In-Ga-Zn oxide (amorphous, 2:1:1 metal atomic ratio), Zn atom (bonded to 3 O; 3.80 Å from the defect) at an O vacancy holding one H (charge +1; as H on metal; the missing O was bonded to 1 In, 1 Ga and 1 Zn; nearest metals Ga at 1.8 Å, In at 2.3 Å, Zn at 2.6 Å, Ga at 3.3 Å and Zn at 3.5 Å)
functional: DFT-r2SCAN
remark: such values missed their lab check; a learned potential made the glass
⁶⁷Zn quadrupolar coupling constant C_Q: 53.1 MHz
EFG tensor asymmetry: 0.42

gas-phase reaction [ZrI4]2 → 2 ZrI4
functional: a collision-limit estimate on CCSD(T)//PBE0-D3(BJ)
remark: not checked against measurements; at the collision or kT/h limit
log₁₀ of the upper-bound high-pressure-limit rate coefficient in s⁻¹ at 200 °C: 13.0

the reaction hfac* → CF2C(O)CHC(CF3)O* + F* on Cu(111), hfac: hexafluoroacetylacetonate
functional: r²SCAN+rVV10//rev-vdW-DF2
remark: the same calculation in rev-vdW-DF2 missed its lab check
forward activation barrier from the adsorbed reactant: 0.85 eV

gas-phase dissociative electron attachment e⁻ + nOctSH → CH3CH2CH2CH2CH2CH2CH2CH2S⁻ + H, parent molecule: 1-octanethiol
functional: CCSD(T)//ωB97X-D3(BJ)
remark: not checked against measurements
thermochemical threshold at 0 K: 1.67 eV

CoSi2 (Fm-3m), interstitial Ni
functional: RPBE on r²SCAN geometries
remark: not checked against measurements; it pushes an atom of Co off its site
solution energy of Ni relative to bulk Ni: -0.67 eV

C at the coincidence interface of Mo(110) with TiN(001), one solute atom per 0.84 nm², matched at 12:10 surface cells, rotated by 26.2°, TiN strained by -1.9% and -4.1%
functional: DFT-r2SCAN
remark: this method missed its lab check; an idealized interface, with no sites tried inside the TiN; the fracture surfaces are metastable
change in Griffith work of interfacial separation per solute atom (Rice-Wang, negative if embrittling), solute on the molybdenum fracture surface: 0.37 eV
solute-induced change in work of separation, with the solute on the Mo side after fracture: 0.07 J m-2

fluorine incorporated in place of oxygen in an amorphous Ga-Zn-O network (Ga-to-Zn ratio of 1 to 2), O site originally coordinated by Ga (1.82 Å) and two Zn (1.92 and 1.99 Å)
functional: DD-PBE0
remark: a learned potential made the glass; not checked against measurements; one site in one model
ΔE for filling V_O with ½F$_2$ (q = 0 → +1, E$_F$ = E$_{CBM}$, negative if favorable): -4.00 eV
ΔE for filling V_O with ½F$_2$ (q = +2 → +1, E$_F$ = E$_{CBM}$, negative if favorable): -6.30 eV

electron-induced heterolytic cleavage TeI$_4$ → TeI$_3$⁺ + I⁻ in the gas phase
functional: PBE0-D3(BJ)//ωB97X-D3(BJ)
remark: not checked against measurements
thermochemical threshold at 0 K: 5.52 eV

extra Al atom in OSG (SiCOH) with a CH3:Si ratio of 1:3, defect charge 0, energetically preferred site of each cell, arithmetic mean over cells
functional: r²SCAN+rVV10 on r²SCAN geometries
remark: not checked against measurements; the glass is a bond-switching model
solution energy relative to bulk Al: 2.03 eV
solution energy (atomic Al reference): -1.71 eV

isolated neutral F–Al diatomic system, lowest electronic state found, unrestricted calculation
functional: scalar-relativistic CCSD(T)
remark: unlike r2SCAN's
difference between the numbers of majority- and minority-spin electrons at 0.1 Å: 4

hydroxylated m-ZrO$_2$(-111) with 4.5 bridging OH/nm², reaction [C2H3O2]* + Ru(tmm)(CO)3 → [C2H3O2]Ru(tmm)(CO)2* + CO (Ru(tmm)(CO)3 = tricarbonyl(trimethylenemethane)ruthenium) at a full inhibitor layer of acetic acid (bound by AcOH + OH* → C2H3O2* + H2O; 4.5 per nm²), 1.33 nm² supercell
functional: HSE06-D3(BJ)//r²SCAN+rVV10
remark: not checked against measurements
apparent activation energy relative to the separated reactants: 1.37 eV
reaction barrier from the adsorbed state: 2.14 eV
reaction energy before product desorption, relative to the separated reactants: 1.01 eV
reaction energy from the separated reactants to the separated products: 1.41 eV

low-density amorphous structure of InGaZnO$_4$ at 5.24 grams per cubic centimetre, In atom (bonded to 5 O; 3.47 Å from the defect) at interstitial H (charge -1; as a hydroxyl; nearest metals Zn at 2.7 Å, In at 2.7 Å, Ga at 3.0 Å, Ga at 3.1 Å and In at 3.2 Å)
functional: LAK on r²SCAN geometries
remark: such values missed their lab check, which had only other elements; a learned potential made the glass; metals trap two of the electrons, and in HSE06 such forms are almost never as stable as charge +1; includes a lasting rearrangement of the glass
¹¹⁵In quadrupole coupling C_Q (eQV_zz/h): 212 MHz